DFT results

trigonal Tl2Mg2S5 in #164 by r²SCAN+rVV10 => atomic volume 22.9 Å3/atom